DFT results

Sr2YbSi3O9 in C2/c
functional: HSEsol
magnetic moment: 0.00 μB per atom

CoVWN4 in P-4m2
functional: r2SCAN
magnetic moment: 0.00 μB per atom

CdCoCr4S8 in F-43m
functional: r2SCAN
magnetic moment: 0.64 μB per atom

RbMnGa3 in Pm-3m
functional: r2SCAN
magnetic moment: 0.19 μB per atom

Ni2CoMoO6 in P-1
functional: r²SCAN+U
remark: the magnetic order is undecided
magnetic moment: 0.05 μB per atom

NiBF6 in P-1
functional: r²SCAN+U
remark: the magnetic order is undecided
magnetic moment: 0.12 μB per atom

BeSiN2 (beryllium silicon nitride) in Cm
functional: r2SCAN
magnetic moment: 0.00 μB per atom

Cu4GeO4 in C2/m
functional: r2SCAN
remark: the magnetic order is undecided
magnetic moment: 0.10 μB per atom

MnVO4 in P2_1
functional: r²SCAN+U
magnetic moment: 0.67 μB per atom

D019 Fe3Ga in P6_3/mmc
functional: r2SCAN
magnetic moment: 1.84 μB per atom

ScPt4Al in Pmn2_1
functional: r2SCAN
magnetic moment: 0.00 μB per atom

Cu5O4 in P-1
functional: r²SCAN+U
magnetic moment: 0.00 μB per atom

HoPdAs in Pnma
functional: r2SCAN
remark: 4f moments left out
magnetic moment: 0.00 μB per atom

Cu6Zn9Te2 in P-4m2
functional: r²SCAN+rVV10
magnetic moment: 0.00 μB per atom

CuRuO3 in R-3m
functional: r²SCAN+U
remark: the magnetic order is undecided
magnetic moment: 0.30 μB per atom

Sc2SbNSe3 in P-3m1
functional: r²SCAN+rVV10
magnetic moment: 0.00 μB per atom

Sr2NbMoO6 in I4/m
functional: r2SCAN
magnetic moment: 0.00 μB per atom

Cu7O3 in P4/mmm
functional: r2SCAN
magnetic moment: 0.00 μB per atom

K4FeTe3 in P2_1/m
functional: r²SCAN+rVV10
magnetic moment: 0.00 μB per atom

Cr2Ga3Si in Fmmm
functional: r2SCAN
magnetic moment: 0.00 μB per atom

V2SiO4 in Fd-3m
functional: r2SCAN
magnetic moment: 0.00 μB per atom

B2O2S in P2_1/m
functional: r²SCAN+rVV10
magnetic moment: 0.00 μB per atom

TiTaC in Pmn2_1
functional: r2SCAN
magnetic moment: 0.00 μB per atom

Sc2Fe3Co in R-3m
functional: r2SCAN
magnetic moment: 1.13 μB per atom

Dy3Mn2Si3 in Cmcm
functional: r2SCAN
remark: 4f moments left out
magnetic moment: 0.00 μB per atom

BaTeO2(SO4) in P2_12_12_1
functional: r2SCAN
magnetic moment: 0.00 μB per atom

Cu4O in P2/m
functional: r2SCAN
magnetic moment: 0.00 μB per atom

FeHfNS2 in P3m1
functional: r²SCAN+rVV10
magnetic moment: 0.00 μB per atom

GaRuO3 in C2/m
functional: r2SCAN
remark: the magnetic order is undecided
magnetic moment: 0.00 μB per atom

Fe2Si3 in P-4c2
functional: r2SCAN
magnetic moment: 0.00 μB per atom

BaSr3Bi2Fe2O12 in P1
functional: r²SCAN+U
magnetic moment: 0.00 μB per atom

Cu2AsF in P4_122
functional: r²SCAN+rVV10
magnetic moment: 0.00 μB per atom